Calculations on CuIr2 (P-3m1) with PBEsol yield a mean density of states in a window of roughly ±0.2 eV centred on EF of 0.726 states/eV per atom, an average Fermi velocity of 5.634 10⁵ m/s, a Voigt–Reuss–Hill shear modulus of 151.8 GPa, a Hill Young's modulus EH of 389.4 GPa, a C11 of 595.5 GPa and a C12 of 190.6 GPa.
Calculations on silicon monotelluride (Cmc2₁) (-3% isotropic strain within the (010) plane) with GW (G₀W₀@r²SCAN) yield a theoretical lowest direct bandgap of 1.060 eV.
With PBEsol, we obtain for LiCuSe (F4̄3m) a formation energy of -0.64 eV per atom.
With HLE17, we obtain for Tl₃TeBr (C2/m) (-1.5% isotropic strain within the (100) plane) a theoretical energy gap of 1.29 eV.
Calculations on TiNbRu₄Al₂ (P4/mmm) with PBEsol yield a lowest zone-center optical phonon frequency (negative if imaginary) of 150.7 cm-1, an ab-plane electron-phonon resistivity at 300 K of 18.85 μΩ·cm, a 300 K lattice-scattering resistivity along c of 19.85 μΩ·cm, an electron-phonon coupling parameter of 0.268 and an electronic mean free path at T = 300 K of 7.645 nm.
With TPSS, we obtain for TaNbAu₂ (P4/mmm) (at the lattice parameters of TaNbPd₂) (remark: doubtful) an average Fermi velocity of 4.419 10⁵ m/s.
With r2SCAN, we obtain for TiCo2Sn (I4/mmm) a cell parameter a of 4.282 angstrom, a c lattice constant of 6.058 angstrom, a mass density of 8.505 g/cm3, a mean nearest-neighbor separation of 2.622 angstrom and a mean Ti–neighbor distance (8 nearest neighbors) of 2.623 angstrom. In the lab, TiCo2Sn (AlCu2Mn type, Fm-3m) shows a density of 8.49 g/cm³ (X-ray density).
Calculations on CsRbO₂ (Imm2) with HSE06 yield a cell parameter a of 4.277 angstrom, a b-axis lattice constant of 6.303 angstrom, a c lattice constant of 7.345 angstrom, a mass density of 4.199 g/cm3 and a mean nearest-neighbor separation of 2.186 angstrom.
With HSE06, we obtain for Ca₂YAgSe₄ (P2/m) a theoretical energy gap of 1.70 eV.
With PBEsol, we obtain for MoP (P-6m2) (-1.5% biaxial strain in the (11-20) plane) a mean density of states in a window of roughly ±0.2 eV centred on EF of 0.392 states/eV per atom, an average Fermi velocity of 6.199 10⁵ m/s, an E(ε) − E(0) of 9.622 meV per atom and a mean in-plane stress (negative in compression) of -7.367 GPa.
Calculations on Ca₄Bi₆O₁₃ (Amm2) with MACE-MPA-0 (machine-learned potential) yield a formation energy of -2.00 eV per atom.
Calculations on NaCuS (P4/nmm) with PET-OMAD-S (machine-learned potential) (remark: without LO-TO splitting) yield a highest-frequency Γ mode without LO–TO splitting of 266 cm-1.